Formula; Symmetry; Method; Result
hexagonal MnAuAl; #194; r2SCAN; "plasma frequency ω_p 3.72 eV; RMS Fermi velocity 5.72 ×10⁵ m/s; electrical resistivity times electron MFP 21.7 ×10⁻¹⁶ Ω m²; plasma frequency along the direction where it is lowest 3.25 eV; maximum Drude plasma frequency 4.52 eV; electrical resistivity times electron mean free path (ρ·λ) for transport along the best axis 15.4 ×10⁻¹⁶ Ω m²"
monoclinic Ti6Ir5Pd; #12; r2SCAN; "plasma frequency ω_p 2.59 eV; RMS Fermi velocity 2.57 ×10⁵ m/s; electrical resistivity times electron MFP 21.4 ×10⁻¹⁶ Ω m²; plasma frequency along the direction where it is lowest 1.94 eV; maximum Drude plasma frequency 3.28 eV; electrical resistivity times electron mean free path (ρ·λ) for transport along the best axis 13.8 ×10⁻¹⁶ Ω m²"
orthorhombic NbVPt2; #65; r2SCAN; "plasma frequency ω_p 4.49 eV; RMS Fermi velocity 4.37 ×10⁵ m/s; electrical resistivity times electron MFP 11.9 ×10⁻¹⁶ Ω m²; plasma frequency along the direction where it is lowest 4.31 eV; maximum Drude plasma frequency 4.82 eV; electrical resistivity times electron mean free path (ρ·λ) for transport along the best axis 11.8 ×10⁻¹⁶ Ω m²"
monoclinic Cu3Au2Al2; #12; r2SCAN; "plasma frequency ω_p 6.41 eV; RMS Fermi velocity 9.41 ×10⁵ m/s; electrical resistivity times electron MFP 11.8 ×10⁻¹⁶ Ω m²; plasma frequency along the direction where it is lowest 5.99 eV; maximum Drude plasma frequency 6.99 eV; electrical resistivity times electron mean free path (ρ·λ) for transport along the best axis 10.4 ×10⁻¹⁶ Ω m²"
Sr3Co4Si4; I-43m; r2SCAN; "plasma frequency ω_p 1.81 eV; RMS Fermi velocity 1.95 ×10⁵ m/s; electrical resistivity times electron MFP 32.3 ×10⁻¹⁶ Ω m²"
orthorhombic Zr2Au3Al5; #36; r2SCAN; "plasma frequency ω_p 1.50 eV; RMS Fermi velocity 2.40 ×10⁵ m/s; electrical resistivity times electron MFP 58.4 ×10⁻¹⁶ Ω m²; plasma frequency along the direction where it is lowest 0.91 eV; maximum Drude plasma frequency 1.81 eV; electrical resistivity times electron mean free path (ρ·λ) for transport along the best axis 39.4 ×10⁻¹⁶ Ω m²"
orthorhombic HfTiAs2Te2; #44; r2SCAN; "plasma frequency ω_p 1.51 eV; RMS Fermi velocity 4.14 ×10⁵ m/s; electrical resistivity times electron MFP 94.0 ×10⁻¹⁶ Ω m²; plasma frequency along the direction where it is lowest 1.24 eV; maximum Drude plasma frequency 1.82 eV; electrical resistivity times electron mean free path (ρ·λ) for transport along the best axis 70.0 ×10⁻¹⁶ Ω m²"
HfNi4P2; P42/mnm; r2SCAN; "plasma frequency ω_p 3.45 eV; RMS Fermi velocity 2.60 ×10⁵ m/s; electrical resistivity times electron MFP 12.0 ×10⁻¹⁶ Ω m²; plasma frequency along the direction where it is lowest 3.38 eV; maximum Drude plasma frequency 3.56 eV; electrical resistivity times electron mean free path (ρ·λ) for transport along the best axis 11.0 ×10⁻¹⁶ Ω m²"
orthorhombic V6RuIr; #38; r2SCAN; "plasma frequency ω_p 4.70 eV; RMS Fermi velocity 4.48 ×10⁵ m/s; electrical resistivity times electron MFP 10.9 ×10⁻¹⁶ Ω m²; plasma frequency along the direction where it is lowest 4.39 eV; maximum Drude plasma frequency 4.97 eV; electrical resistivity times electron mean free path (ρ·λ) for transport along the best axis 9.69 ×10⁻¹⁶ Ω m²"
triclinic Mg2Ag6Ga3; #2; r2SCAN; "plasma frequency ω_p 5.49 eV; RMS Fermi velocity 9.08 ×10⁵ m/s; electrical resistivity times electron MFP 15.8 ×10⁻¹⁶ Ω m²; plasma frequency along the direction where it is lowest 4.95 eV; maximum Drude plasma frequency 6.17 eV; electrical resistivity times electron mean free path (ρ·λ) for transport along the best axis 13.5 ×10⁻¹⁶ Ω m²"
triclinic CdP15; #2; r2SCAN+rVV10; "plasma frequency ω_p 1.12 eV; RMS Fermi velocity 1.84 ×10⁵ m/s; electrical resistivity times electron MFP 83.0 ×10⁻¹⁶ Ω m²; plasma frequency along the direction where it is lowest 0.89 eV; maximum Drude plasma frequency 1.35 eV; electrical resistivity times electron mean free path (ρ·λ) for transport along the best axis 64.1 ×10⁻¹⁶ Ω m²"
orthorhombic Ni3Pt; #44; r2SCAN; "plasma frequency ω_p 5.47 eV; RMS Fermi velocity 3.84 ×10⁵ m/s; electrical resistivity times electron MFP 8.40 ×10⁻¹⁶ Ω m²; plasma frequency along the direction where it is lowest 4.94 eV; maximum Drude plasma frequency 6.15 eV; electrical resistivity times electron mean free path (ρ·λ) for transport along the best axis 6.39 ×10⁻¹⁶ Ω m²"
Y4RhCu3; Pmm2; r2SCAN; "plasma frequency ω_p 3.37 eV; RMS Fermi velocity 4.00 ×10⁵ m/s; electrical resistivity times electron MFP 18.6 ×10⁻¹⁶ Ω m²; plasma frequency along the direction where it is lowest 2.29 eV; maximum Drude plasma frequency 3.92 eV; electrical resistivity times electron mean free path (ρ·λ) for transport along the best axis 14.4 ×10⁻¹⁶ Ω m²"
orthorhombic ordered ScSe0.75S0.25; #65; r2SCAN; "plasma frequency ω_p 3.54 eV; RMS Fermi velocity 4.31 ×10⁵ m/s; electrical resistivity times electron MFP 18.1 ×10⁻¹⁶ Ω m²; plasma frequency along the direction where it is lowest 2.90 eV; maximum Drude plasma frequency 4.24 eV; electrical resistivity times electron mean free path (ρ·λ) for transport along the best axis 13.7 ×10⁻¹⁶ Ω m²"
orthorhombic LiEu2Ge3; #58; r2SCAN; "plasma frequency ω_p 1.48 eV; RMS Fermi velocity 1.86 ×10⁵ m/s; electrical resistivity times electron MFP 46.0 ×10⁻¹⁶ Ω m²; plasma frequency along the direction where it is lowest 0.30 eV; maximum Drude plasma frequency 2.32 eV; electrical resistivity times electron mean free path (ρ·λ) for transport along the best axis 19.2 ×10⁻¹⁶ Ω m²"
monoclinic Ba3Au3Zn; #12; r2SCAN; "plasma frequency ω_p 2.47 eV; RMS Fermi velocity 3.35 ×10⁵ m/s; electrical resistivity times electron MFP 30.4 ×10⁻¹⁶ Ω m²; plasma frequency along the direction where it is lowest 2.07 eV; maximum Drude plasma frequency 2.88 eV; electrical resistivity times electron mean free path (ρ·λ) for transport along the best axis 24.0 ×10⁻¹⁶ Ω m²"